Simulation summary

Q: What does r2SCAN+D3(BJ) give for Pd3Cu13 (Amm2)?
A: The density of states within about 0.4 eV of the Fermi level is 0.286 states/eV per atom.

Q: What does mBEEF give for a film with its surfaces parallel to the (001) planes of HfCoAl2 (~13 Å thick, indexed on the ordered crystal's axes, outermost Al replaced by Sn)?
A: The work function is 4.66 eV.

Task: estimate the HSE03 result for a neutral Pd vacancy (4-fold site) in La2Pd3AgP4 (P-4m2) (40-atom simulation cell).
Answer: density of states within about 0.4 eV of the Fermi level 0.269 states/eV per atom

Task: estimate the DFT-PBEsol result for Mg3Y3PdGa2 (P31m).
Answer: density of states within about 0.4 eV of the Fermi level 0.738 states/eV per atom

Q: What does DFT-PBEsol give for a (0 0 1)-oriented Tl2RuCl2Br4 surface (C2/m) (film 17.5 angstroms in thickness)?
A: The magnetic moment is 0.22 μB/atom.

Task: estimate the DFT-r2SCAN result for TbRh2Ge2 (I4/mmm).
Answer: formation energy -0.97 eV/atom

Task: estimate the HSE06+D3(BJ) result for a neutral Ta-on-Te antisite in ZrTaSe2Te2 (P-3m1) (24-atom cell).
Answer: density of states within about 0.4 eV of the Fermi level 0.348 states/eV per atom

Task: estimate the DFT-HSE06 result for Mg incorporated on the Hg sublattice in cinnabar-type mercury telluride (16.7% Mg substitution) (remark: doubtful).
Answer: lattice constant c 10.47 Å

Q: What does DFT-HSE06 give for Se incorporated on the S sublattice in Hg3STe2 (C2) (25% Se substitution)?
A: The calculated widest gap near the Fermi level is 1.568 eV and the calculated gap between filled and empty levels is 1.568 eV.

Q: What does DFT-PBEsol give for AgZn2TlS4 (I-42m)?
A: The density is 5.422 g/cm³, the mean distance to the nearest neighbour is 2.382 Å, the lattice constant a is 5.562 Å, the lattice constant c is 11.31 Å and the mean distance from Zn to its 4 nearest neighbours is 2.339 Å.

Task: estimate the DFT-r2SCAN result for a (0 1 0)-oriented Tl5BiTe4 surface (C2/m) (film 9.0 angstroms in thickness).
Answer: electron affinity 3.52 eV

Task: estimate the DFT-r2SCAN result for Ca3SO5 (Imm2).
Answer: volume 14.4 Å³/atom